Computed values

| compound | symmetry | system | method | maximum n-type thermoelectric figure of merit at 900 K (κ<sub>L</sub> scaled from 300 K) |
|---|---|---|---|---|
| copper gallium aluminum telluride (Cu<sub>2</sub>GaAlTe<sub>4</sub>) | #82 | temperature: 300 | derived from AMSET without the carriers' screening of phonons (r2SCAN's bands fitted to HSE06's, with spin-orbit coupling), and from the phonons' Boltzmann equation (r2SCAN) | 0.459 |
| magnesium zinc sulfide (MgZnS<sub>2</sub>) | #33 | temperature: 300 | derived from AMSET without the carriers' screening of phonons (r2SCAN's bands fitted to HSE06's, with spin-orbit coupling), and from the phonons' Boltzmann equation (r2SCAN) | 0.080 |